Calculated properties

[DFT-LDA] BiInSe3, Ca substituting for In in a sheet, under -0.8% of biaxial strain in its plane, 1 in 7 (remark: doubtful): total spin moment per cell = 0.000 Bohr magnetons, highest spin moment of any atom = 0.000 Bohr magnetons
[DFT (PBEsol)] HZO (HfZrO4) [No. 115], N_O (next to 2 Zr), sublattice concentration 1/16: total spin moment per cell = 1 Bohr magnetons, highest spin moment of any atom = 0.503 Bohr magnetons
[PBE+D2] Cd2Zn3S4Se [Cm], neutral Cd vacancy (site 2 of 2), 30-atom cell (remark: doubtful: the moment doesn't fit the electron count, so bands are partly filled on this k-mesh): total spin moment per cell = 0.633 Bohr magnetons, highest spin moment of any atom = 0.095 Bohr magnetons
[PBE0] rhombohedral Al4C3 [R-3m], P substituting for C (5-fold site), 1 in 12 (remark: doubtful): total spin moment per cell = 0.500 Bohr magnetons, highest spin moment of any atom = 0.015 Bohr magnetons
[SCAN] ZrTiS4 [P-3m1], neutral Ti vacancy, 24-atom cell (remark: doubtful: the moment doesn't fit the electron count, so bands are partly filled on this k-mesh): total spin moment per cell = 2.32 Bohr magnetons, highest spin moment of any atom = 0.301 Bohr magnetons
[revPBE] MoO6W [No. 7], Ta_W, sublattice concentration 1/4 (remark: doubtful: the moment doesn't fit the electron count, so bands are partly filled on this k-mesh): total spin moment per cell = 0.550 Bohr magnetons, highest spin moment of any atom = 0.062 Bohr magnetons
[PBEsol+U] HgMgTe4Zn2 [No. 115], vanadium-on-Zn substitution, sublattice concentration 1/8: total spin moment per cell = 3 Bohr magnetons, highest spin moment of any atom = 2.599 Bohr magnetons
[HSEsol] AsGa3PSb [No. 156], Sn_Sb, sublattice concentration 1/4 (remark: doubtful): total spin moment per cell = 0.000 Bohr magnetons, highest spin moment of any atom = 0.000 Bohr magnetons
[r2SCAN meta-GGA] GeO6Te2 [No. 14], Cl_O (site 2 of 3), sublattice concentration 1/24: total spin moment per cell = 1 Bohr magnetons, highest spin moment of any atom = 0.128 Bohr magnetons
[DFT (PBEsol)] S3Sb4Te3, Cl_S (5-fold site) in a sheet, sublattice concentration 1/6 (remark: doubtful): total spin moment per cell = 0.286 Bohr magnetons, highest spin moment of any atom = 0.034 Bohr magnetons
[DFT (PBE)] ZnAl2O4 spinel [Fd-3m], neutral Zn vacancy, 28-atom cell: total spin moment per cell = 2 Bohr magnetons, highest spin moment of any atom = 0.361 Bohr magnetons
[DFT (PBE)] M'-yttrium tantalate [No. 13], neutral Y_Ta, supercell of 24 atoms: total spin moment per cell = 2 Bohr magnetons, highest spin moment of any atom = 0.436 Bohr magnetons
[rev-vdW-DF2] NiBrI [R3m], neutral I-on-Br antisite, 24-atom cell (remark: doubtful): total spin moment per cell = 0.001 Bohr magnetons
[r2SCAN meta-GGA] LiMnNbO4 [No. 95], neutral V_Li, supercell of 28 atoms: total spin moment per cell = 19 Bohr magnetons, highest spin moment of any atom = 4.362 Bohr magnetons
[DFT-LDA] PbSi2N4 [I-42d], Al substituting for Pb, 1 in 4 (remark: doubtful): total spin moment per cell = 0.972 Bohr magnetons
[rev-vdW-DF2] MoSe4W [No. 59], neutral Se_Mo, supercell of 24 atoms (remark: doubtful: the moment doesn't fit the electron count, so bands are partly filled on this k-mesh): total spin moment per cell = 0.621 Bohr magnetons, highest spin moment of any atom = 0.202 Bohr magnetons